Calculated properties

crystal, symmetry, functional, result
Bi3Ba4O10, #139, DFT-r2SCAN, imaginary part of the interband dielectric function at 3 eV 1.7; imaginary part of the interband dielectric function at 5 eV 3.1
Ni2Sc3Ge3, #63, DFT-r2SCAN, imaginary part of the interband dielectric function at 0.5 eV 54; imaginary part of the interband dielectric function at 0.75 eV 37; imaginary part of the interband dielectric function at 1 eV 27; imaginary part of the interband dielectric function at 1.25 eV 23; imaginary part of the interband dielectric function at 1.5 eV 19; imaginary part of the interband dielectric function at 2 eV 17
Al4CoLaSi2, #123, DFT-r2SCAN, imaginary part of the interband dielectric function at 3 eV 19; imaginary part of the interband dielectric function at 5 eV 10
Ga7CuSr2, #115, DFT-r2SCAN, imaginary part of the interband dielectric function at 0.5 eV 54; imaginary part of the interband dielectric function at 0.75 eV 35; imaginary part of the interband dielectric function at 1 eV 22; imaginary part of the interband dielectric function at 1.25 eV 18; imaginary part of the interband dielectric function at 1.5 eV 18; imaginary part of the interband dielectric function at 2 eV 26
La3YAl4, P4/mmm, DFT-r2SCAN, imaginary part of the interband dielectric function at 0.5 eV 13; imaginary part of the interband dielectric function at 0.75 eV 26; imaginary part of the interband dielectric function at 1 eV 40; imaginary part of the interband dielectric function at 1.25 eV 44; imaginary part of the interband dielectric function at 1.5 eV 42; imaginary part of the interband dielectric function at 2 eV 25
WCoP2, P63/mmc, DFT-r2SCAN, imaginary part of the interband dielectric function at 3 eV 16; imaginary part of the interband dielectric function at 5 eV 12
FeNi4Ir, Cmmm, DFT-r2SCAN, imaginary part of the interband dielectric function at 0.5 eV 93; imaginary part of the interband dielectric function at 0.75 eV 86; imaginary part of the interband dielectric function at 1 eV 64; imaginary part of the interband dielectric function at 1.25 eV 48; imaginary part of the interband dielectric function at 1.5 eV 37; imaginary part of the interband dielectric function at 2 eV 28
ZrCo4Zn8, I4/mmm, DFT-r2SCAN, imaginary part of the interband dielectric function at 3 eV 14; imaginary part of the interband dielectric function at 5 eV 8.2
Y4PtTe3, Cmmm, r2SCAN+rVV10, imaginary part of the interband dielectric function at 3 eV 8.3; imaginary part of the interband dielectric function at 5 eV 11
MAX-phase GaMo2C, -, DFT-r2SCAN, imaginary part of the interband dielectric function at 0.5 eV 41; imaginary part of the interband dielectric function at 0.75 eV 24; imaginary part of the interband dielectric function at 1 eV 27; imaginary part of the interband dielectric function at 1.25 eV 40; imaginary part of the interband dielectric function at 1.5 eV 30; imaginary part of the interband dielectric function at 2 eV 12
Ga2Pd6Sc, #12, DFT-r2SCAN, imaginary part of the interband dielectric function at 3 eV 14; imaginary part of the interband dielectric function at 5 eV 6.8
ordered LaTe0.25Se0.25S0.5, #10, r2SCAN+rVV10, imaginary part of the interband dielectric function at 0.5 eV 82; imaginary part of the interband dielectric function at 0.75 eV 40; imaginary part of the interband dielectric function at 1 eV 30; imaginary part of the interband dielectric function at 1.25 eV 12; imaginary part of the interband dielectric function at 1.5 eV 5.8; imaginary part of the interband dielectric function at 2 eV 2.5
AuBa2Ge, #63, DFT-r2SCAN, imaginary part of the interband dielectric function at 3 eV 7.4; imaginary part of the interband dielectric function at 5 eV 6.1
Ca3Ag2Sn3, Cmcm, DFT-r2SCAN, imaginary part of the interband dielectric function at 0.5 eV 21; imaginary part of the interband dielectric function at 0.75 eV 22; imaginary part of the interband dielectric function at 1 eV 18; imaginary part of the interband dielectric function at 1.25 eV 14; imaginary part of the interband dielectric function at 1.5 eV 15; imaginary part of the interband dielectric function at 2 eV 20
Hf2NiSi, P21/m, DFT-r2SCAN, imaginary part of the interband dielectric function at 0.5 eV 84; imaginary part of the interband dielectric function at 0.75 eV 55; imaginary part of the interband dielectric function at 1 eV 30; imaginary part of the interband dielectric function at 1.25 eV 20; imaginary part of the interband dielectric function at 1.5 eV 19; imaginary part of the interband dielectric function at 2 eV 13
NiTa2Te6, #12, r2SCAN+rVV10, imaginary part of the interband dielectric function at 3 eV 10; imaginary part of the interband dielectric function at 5 eV 9.8